Calculated properties

| formula | space group | case | functional | electric quadrupole splitting at the gold nucleus [mm/s] |
|---|---|---|---|---|
| YMgAu2 | Fm-3m | 197Au Mössbauer spectrum | r2SCAN meta-GGA | 0.00 |
| AuCaGaLa | F-43m | 197Au Mössbauer parameters | r2SCAN meta-GGA | 0.00 |
| MgAuGe | F-43m | 197Au Mössbauer spectrum | r2SCAN meta-GGA | 0.00 |
| Au2LaSn | Fm-3m | 197Au Mössbauer parameters | r2SCAN meta-GGA | 0.00 |